According to WC, Al₃Cu₂Mg in #123 has an electronic density of states near the Fermi level (within about 0.2 eV) of 0.301 states/eV per atom. According to LDA (VWN), CuGePTe in #160 has an electronic density of states near the Fermi level (within about 0.2 eV) of 0.327 states/eV per atom and an average electron speed at the Fermi level of 4.457 10⁵ m/s.